First-principles data

| compound | symmetry | method | formation energy per atom [eV/atom] | measured |
|---|---|---|---|---|
| Li2CO3 | C2/m | DFT-PBEsol | -1.86 | Li2CO3 (C2/c): formation enthalpy = -1219 kJ/mol (298 K) |